Calculated properties

YScIn2N4 (I4/mmm), at 8 GPa
functional: r2SCAN
volume per atom: 12.4 Å^3/atom

Cd2Zn3S2Se3 (R3m)
functional: r²SCAN+rVV10
volume per atom: 23.4 Å^3/atom